Calculated properties

At the SevenNet-0 (machine-learned potential) level, MoNiAl (P-6m2) (remark: without LO-TO splitting) shows a maximum zone-center phonon frequency (no LO-TO splitting) of 326 cm^-1.

According to GGA-PBEsol, Au₂LiNaPb₂Te₄ (P2) (remark: without LO-TO splitting) has a maximum zone-center phonon frequency (no LO-TO splitting) of 270 cm^-1.

At the r2SCAN+rVV10 level, Mo₂Se₂Te₄W (P6̄m2) (biaxially strained by -4.5% in the (0001) plane) (remark: without LO-TO splitting) shows a maximum zone-center phonon frequency (no LO-TO splitting) of 309 cm^-1.

According to r²SCAN, InMg₂N₄P (Pmn2₁) (remark: without LO-TO splitting) has a maximum zone-center phonon frequency (no LO-TO splitting) of 910 cm^-1.

At the PET-OMAD-S (machine-learned potential) level, the zirconium molybdenum nitride Zr₃Mo₃N₄ (R32) (remark: without LO-TO splitting) shows a maximum zone-center phonon frequency (no LO-TO splitting) of 619 cm^-1.

At the r²SCAN level, the zirconium nitride Zr₂N (R3̄m) (remark: without LO-TO splitting) shows a maximum zone-center phonon frequency (no LO-TO splitting) of 526 cm^-1.

At the PET-OMAD-S (machine-learned potential) level, the sodium silver sulfide NaAgS (F4̄3m) (remark: without LO-TO splitting) shows a maximum zone-center phonon frequency (no LO-TO splitting) of 233 cm^-1.

At the r²SCAN level, intermetallic SrCuBi (P6₃/mmc) (remark: without LO-TO splitting) shows a maximum zone-center phonon frequency (no LO-TO splitting) of 158 cm^-1.

According to SOGGA, C49 HfSi2 (Cmcm) (+1.5% biaxial strain in the (010) plane) (remark: without LO-TO splitting) has a maximum zone-center phonon frequency (no LO-TO splitting) of 428 cm^-1.

At the r²SCAN level, the barium lutetium oxide Ba₃Lu₄O₉ (R3) (biaxially strained by +1.2% in the (101̄0) plane) (remark: without LO-TO splitting) shows a maximum zone-center phonon frequency (no LO-TO splitting) of 670 cm^-1.

According to GGA-PBEsol, AlB₂N₃ (Imm2) (remark: without LO-TO splitting) has a maximum zone-center phonon frequency (no LO-TO splitting) of 942 cm^-1.

According to GGA-PBEsol, Sr2GaO4 (I4/mmm) (on the lattice of Sr2AlO4) (remark: without LO-TO splitting) has a maximum zone-center phonon frequency (no LO-TO splitting) of 720 cm^-1.